Calculated properties

Meep, on r²SCAN+rVV10 with the gap of HSE06 predicts that monoclinic SnRhTe (No. 14) has a wire-grid extinction ratio at 248 nm of 31.5 dB and a wire-grid transmittance at 248 nm of 49 %.
at 0 K, r²SCAN gives ScGaO3 (P63cm) a largest clamped Pockels coefficient r of 1.41 pm/V, a largest clamped n³r over the permittivity along the field of 0.76 pm/V and a clamped n³r in the best direction of 11.8 pm/V.